r²SCAN run on rhombohedral ZnSbF6 (space group R-3) finished: quadrupole coupling size (Sb) = 11.3 MHz, highest NQR line (Sb) = 3.39 MHz, field gradient Vzz (F) = 15.0 ×10²¹ V/m², field gradient's asymmetry (F) = 0.15